First-principles data

Q: What does BEEF-vdW give for Ti<sub>4</sub>FeCo<sub>3</sub> in No. 123?
A: The magnetic moment is 0.31 μB/atom.

Q: What does rev-vdW-DF2 give for MgAu2CoC in P4/mmm (on the lattice of MgRh2CoC)?
A: The magnetic moment is 0.20 μB/atom.

Q: What does LDA (VWN) give for ReNiSn in No. 215?
A: The magnetic moment is 0.00 μB/atom.

Task: estimate the PBEsol+SOC result for RhCo<sub>2</sub>Ni in No. 25.
Answer: magnetic moment 1.18 μB/atom

Task: estimate the HSEsol result for stibivanite-2M (Sb<sub>2</sub>VO<sub>5</sub>) (ferromagnetic (001) planes stacked antiferromagnetically).
Answer: magnetic moment 0.00 μB/atom

Task: estimate the DFT-r2SCAN result for LiMnAu<sub>4</sub>Zn<sub>2</sub> in No. 123 (with the lattice vectors of MnFeAu<sub>4</sub>Zn<sub>2</sub>).
Answer: magnetic moment 0.55 μB/atom

Q: What does DFT (LDA) give for AgP2VS6 in P2/c?
A: The magnetic moment is 0.14 μB/atom.

Q: What does optB86b-vdW+SOC give for Ta2VSnSe8 in P3m1?
A: The magnetic moment is 0.09 μB/atom.

Task: estimate the LDA+SOC result for Co<sub>2</sub>Pd<sub>2</sub>Ni<sub>3</sub> in No. 12.
Answer: magnetic moment 0.86 μB/atom

Task: estimate the TM result for Hf3MoSe6 in R-3.
Answer: magnetic moment 0.14 μB/atom

Task: estimate the optB88-vdW result for copper molybdate in No. 63 (uniaxial strain ∥ [100]: +0.8%).
Answer: magnetic moment 0.17 μB/atom

Task: estimate the BEEF-vdW result for RuCo7 in P-6m2.
Answer: magnetic moment 1.40 μB/atom